First-principles data

At the DFT-PBEsol level, Ga2Te5 (I4/m) shows a lowest Γ-point phonon frequency excluding acoustic modes (imaginary reported as negative) of 60.73 1/cm.